First-principles data

The point defect Pb_Al in amorphous Al40O60 (site-averaged) was studied in DFT-HSE06 (remark: this method failed its lab check; a learned potential made the glass), where its effective correlation energy U (charge 0) equals -0.33 eV.

Within DFT-HSE06, the point defect Br_O in amorphous Si36.36O45.45N18.18 (site-averaged) (remark: this method failed its lab check in oxides; a learned potential made the glass; HSE06 spreads holes too much in silica; only 3 of 6 sites gave a value) is found to have an effective correlation energy U (charge 0) of -0.57 eV.